compound; case; functional; remark; result
an extra O atom in amorphous W2C; in one cell, at the highest saddle of the easiest endless path, with nearby atoms W 1.95, W 1.99, W 2.07, W 2.38, W 2.47 Å away, without zero-point energy; PBEsol on rescaled r2SCAN geometries; "not checked against measurements; for H in metallic glasses such barriers are mostly above the measured ones; a learned potential made the glass"; "per-atom permeation barrier with respect to gaseous triplet O2 0.29 eV; activation energy for diffusion Q_d 2.19 eV"
additional O atom in a-Ti35Al15N50; no ZPVE, mean of per-cell values; PBEsol on rescaled r2SCAN geometries; "not checked against measurements; the glass itself settled at a saddle, which makes this unsure; leaves out a cell with no converged saddle; for H in metallic glasses such barriers are mostly above the measured ones; a learned potential made the glass"; per-atom permeation barrier with respect to gaseous triplet O2 -1.59 eV
additional C atom in a-Ta36Si14N50; in one cell, at the highest saddle of the easiest endless path, with nearby atoms N 1.37, Ta 2.05, Ta 2.15, Ta 2.43 Å away, without zero-point energy; r2SCAN meta-GGA; "not checked against measurements; for H in metallic glasses such barriers are mostly above the measured ones; a learned potential made the glass"; "activation energy of permeation (per atom, from diamond) 3.33 eV; activation energy for diffusion Q_d 3.23 eV"
additional H atom in a-TaN; no ZPVE, mean of per-cell values; r2SCAN meta-GGA; "not checked against measurements; for H in metallic glasses such barriers are mostly above the measured ones; a learned potential made the glass"; "permeation activation energy E_P per atom with respect to H2 gas 0.92 eV; activation energy for diffusion Q_d 1.30 eV"
additional H atom in a-Ir45Ta55; no ZPVE, mean of per-cell values; r2SCAN meta-GGA; "this method missed its lab check on diffusion barriers; for H in metallic glasses such barriers are mostly above the measured ones; a learned potential made the glass"; "permeation activation energy E_P per atom with respect to H2 gas 0.53 eV; activation energy for diffusion Q_d 0.96 eV"
additional H atom in a-Pd78Cu6Si16; no ZPVE, mean of per-cell values; r2SCAN meta-GGA; "this method missed its lab check on diffusion barriers; for H in metallic glasses such barriers are mostly above the measured ones; a learned potential made the glass"; permeation activation energy E_P per atom with respect to H2 gas 0.10 eV
an extra O atom in amorphous Ta75Si25; in one cell, at the highest saddle of the easiest endless path, with nearby atoms Ta 2.02, Ta 2.10, Ta 2.19, Ta 2.57 Å away, without zero-point energy; RPBE on rescaled r2SCAN geometries; "not checked against measurements; for H in metallic glasses such barriers are mostly above the measured ones; a learned potential made the glass"; "per-atom permeation barrier with respect to gaseous triplet O2 -1.69 eV; activation energy for diffusion Q_d 1.66 eV"
an extra F atom in amorphous W2N; in one cell, at the highest saddle of the easiest endless path, with nearby atoms W 2.06, W 2.08, W 2.26, W 2.51 Å away, without zero-point energy; PBEsol on rescaled r2SCAN geometries; "not checked against measurements; a cell of the glass isn't fully settled; for H in metallic glasses such barriers are mostly above the measured ones; a learned potential made the glass"; permeation activation energy E_P per atom with respect to F2 gas -0.14 eV